PBEsol ΔSCF on r2SCAN+rVV10 geometries run on bare Co(0001), Cl atom (in ClHSi; bonded to Si) of reacted SiH3Cl (split into ClH2Si (on Co) and H (on Co)), coverage 1.19 per nm² (remark: not checked against measurements; other products may be lower) finished: Cl 2p3/2 binding energy shift relative to Cl bonded to Si in gas-phase SiH3Cl (work function of the adsorbate-free surface added) = -1.80 eV
r2SCAN run on cubic Y2O3 (Ia-3, cubic), vanadium-on-Y substitution, lowest-energy configuration for each charge state (remark: the supercell may bias an open shell's anisotropy; not checked against measurements) finished: lowest principal elastic dipole moment at charge 0 (positive sign: defect expands the lattice) = -13.7 eV, second-largest principal component of the elastic dipole tensor for charge state 0 (positive if the defect expands the lattice) = -11.1 eV, largest eigenvalue of the defect force-dipole tensor at charge 0 (positive when the defect expands the lattice) = -9.4 eV
LDA on r2SCAN+rVV10 geometries run on isolated slab with 6 metal-atom layers built from bulk ferroelectric Pca21 HfO2 in the (100) orientation, Ps ∥ c, 1×2 supercell, clean faces, 1 Zr-for-Hf substitution(s) per 51 Å², located in the surface cation layer (remark: the same calculation in r2SCAN+rVV10 missed its lab check) finished: segregation energy from the film's middle (negative if favorable) = -0.106 eV per Zr
HSE06 run on hexagonal La2O3 (P-3m1, trigonal), F–Al defect pair (F_O–Al_La), charge 0, spin 1/2, on the O site with 6 La at a mean 2.73 Å, about C1 symmetry, nucleus: La with 7 O at 2.33 to 2.74 Å, 6.68 Å from the atom with the most spin (remark: the cell is far too small for this state; the isotropic part lacks core polarization) finished: isotropic part of the ¹³⁹La hyperfine tensor = 20.7 MHz, anisotropic ¹³⁹La hyperfine coupling constant b (A∥ = a + 2b) = -0.36 MHz
G0W0@ωB97X-D3(BJ)//ωB97X-D3(BJ) run on gaseous Zr(NMe2)3(O2CH), name: tris(dimethylamido)(formato)zirconium (remark: not checked against measurements) finished: binding energy of occupied level 13, counted from the highest, with levels of like energy grouped = 15.5 eV, binding energy of occupied level 14, counted from the highest, with levels of like energy grouped = 15.8 eV, binding energy of occupied level 15, counted from the highest, with levels of like energy grouped = 16.0 eV, binding energy of occupied level 16, counted from the highest, with levels of like energy grouped = 16.8 eV, binding energy of occupied level 17, counted from the highest, with levels of like energy grouped = 19.7 eV, binding energy of occupied level 18, counted from the highest, with levels of like energy grouped = 19.9 eV
r2SCAN+rVV10 run on ferroelectric orthorhombic (Pca2_1) Hf0.5Zr0.5O2(111) sandwiched between short-circuited Pt(111) electrodes, 6 cation planes thick, ordered alloy, fcc Pt strained to fit the film, abrupt single-domain model, polarization counted from cubic fluorite, with La in place of all the outermost cations and 1/2 O removed for each outermost cation at its top interface, polarized toward the top interface (remark: not checked against measurements; an electrode reconstructed; an electrode reconstructed in the reference capacitor) finished: change in electron barrier height at the top interface relative to the stoichiometric interface = 0.56 eV
PBEsol run on grain boundary diffusion of Ta along the Σ5 (210)[001] symmetric tilt grain boundary in fcc Cu (remark: the same calculation in r2SCAN missed its lab check; may depend on the cell's width) finished: total activation energy for diffusion along [001] = 1.19 eV, activation energy difference relative to bulk diffusion, along the easiest direction = -0.78 eV, activation enthalpy of s·δ·Dgb relative to volume diffusion, lowest-energy direction = -1.35 eV
HISS run on fluorine incorporated in place of oxygen in an amorphous InGaZnO4 network quenched at 3 kelvin per picosecond, original local environment of the O site: 1 Ga at 1.85 Å, 2 Zn at 1.97 and 2.14 Å, 1 In at 2.21 Å (remark: a learned potential made the glass; not checked against measurements; one site in one model) finished: Fermi level, counted upwards from the conduction band minimum, at which the ion takes two electrons and parts into a neutral O vacancy and a distant ion (charge +1) = 0.55 eV
HSE06 on r2SCAN geometries run on amorphous indium gallium zinc oxide with an atomic ratio of In:Ga:Zn = 3:2:1, O atom (bonded to 2 In, 1 Ga and 1 Zn; 2.52 Å from the defect) at an O vacancy (charge 0; the missing O was bonded to 1 In, 2 Ga and 1 Zn; nearest metals Ga at 1.8 Å, In at 1.8 Å, Zn at 2.5 Å, Ga at 2.5 Å and Ga at 3.5 Å) (remark: such values missed their lab check; a learned potential made the glass) finished: ¹⁷O NMR quadrupolar coupling parameter C_Q = 2.05 MHz
ωB97M-V/SMD//B3LYP-D4 run on aqueous InF2(H2O)-OIn(OH)2(H2O) + HF2⁻ reaction (In–O cleavage, In2O3 cluster model), 3 additional explicit water molecules, 1 M etchant, pathway in which the metal first binds the incoming group (remark: this method missed its lab check; the change with temperature is unreliable; the metal has fewer neighbors than in many solids, so may react far more easily than its film; the metal may hold too few waters; ωB97M-V's barriers on metals are below measured ones; forms with a further bridge, which can be much lower, were left out) finished: Gibbs energy of activation at 80 °C taken as the largest increase from the reactants or any preceding minimum = 44.4 kJ mol⁻¹, base-10 logarithm of the per-bond Eyring rate in s⁻¹ at 80 °C and an etchant concentration of 1 mol L⁻¹ = 6.3
DD-PBE0 on HSE06 geometries run on β-Ga2O3 (C2/m), Hf on Ga's site next to interstitial O, charge 0, spin 1/2, on the Ga site with 6 O at a mean 2.00 Å, about C1 symmetry, nucleus: Ga with 5 O at 1.86 to 2.00 Å, 2.0 Å from the atom with the most spin (remark: this charge is never the stable one; the isotropic part lacks core polarization) finished: A_iso(⁶⁹Ga) = -95.0 MHz, ⁶⁹Ga anisotropic hyperfine parameter b (A∥ = a + 2b) = -2.40 MHz
r2SCAN+rVV10 run on polar tetragonal (P4mm) PbZr0.5Ti0.5O3(001) slab between the (001) faces of two short-circuited chromium electrodes, 16 cation planes thick, ending in (Zr,Ti)O2 below and PbO above, ordered alloy, bcc Cr strained to fit the film, abrupt single-domain model, polarized toward the top interface, planes counted from the interface that the polarization points away from (remark: not checked against measurements) finished: plane-resolved DOS at E = EF in cation plane no. 1 = 0.12 per eV per cation, plane-resolved DOS at E = EF in cation plane no. 2 = 0.0032 per eV per cation, plane-resolved DOS at E = EF in cation plane no. 3 = 0.0045 per eV per cation, plane-resolved DOS at E = EF in cation plane no. 4 = 8.4e-05 per eV per cation, plane-resolved DOS at E = EF in cation plane no. 5 = 0.00019 per eV per cation, plane-resolved DOS at E = EF in cation plane no. 6 = 5.1e-06 per eV per cation
ωB97M-V//ωB97X-D3(BJ) run on gas-phase protolysis MoH2Cp2 + HN(CH3)2 → MoH(N(CH3)2)Cp2 + H2 finished: transmission coefficient κ (Eckart tunneling, highest TS, 100 °C) = 1.2, transmission coefficient κ (Eckart tunneling, highest TS, 200 °C) = 1.1, transmission coefficient κ (Eckart tunneling, highest TS, 300 °C) = 1.1, transmission coefficient κ (Eckart tunneling, highest TS, 400 °C) = 1.1
r2SCAN+rVV10 run on Hf0.25Zr0.75O2 (Pca2₁) doped with Ti at 6.25% of the cation sublattice, σ = 0, Zr23Hf7Ti2O64 SQS (one configuration), homogeneous P reversal through P4_2/nmc (remark: not checked against measurements) finished: ferroelectric switching barrier = 45.6 meV per formula unit, energy difference between the reversed and initial states at fixed dopant positions = 2.5 meV per formula unit, spontaneous polarization Ps (half the switched charge along c) = 53.2 μC cm⁻²
HSE06 on r2SCAN geometries run on amorphous indium-zinc oxide (1:3 In:Zn), O atom (bonded to 1 In and 3 Zn at 1.91 to 2.17 Å), undefected host, quenched structure no. 7 (remark: such values missed their lab check; a learned potential made the glass) finished: ¹⁷O NMR quadrupolar coupling parameter C_Q = 2.06 MHz
ωB97X-D3(BJ) run on gas-phase protolysis Nb((CH3)3CN)(N(CH3)2)3 + HI → Nb((CH3)3CN)(N(CH3)2)2I + HN(CH3)2 finished: bond length r(Nb–N) (reactant 1, reacting bond) = 2.00 Å, Mayer bond order of the first reactant's reacting niobium–nitrogen bond = 0.85, Hirshfeld partial charge on the Nb atom of the first reactant = 0.78 e, d(H–I) of the reacting bond in the second reactant = 1.61 Å, H-I Mayer BO (reacting bond, reactant 2) = 0.99